Simulation summary

monoclinic gallium oxide, technetium-for-gallium substitution, charge +2, spin 1, on the Ga site with 6 O at a mean 2.00 Å, about C1 symmetry, nucleus: O with 2 Ga at 1.87 to 2.02 Å and 1 Tc at 1.95 Å, 1.95 Å from the atom with the most spin; hybrid DFT (HSE06); p contribution to the site's PAW-sphere spin magnetisation: 0.091 electrons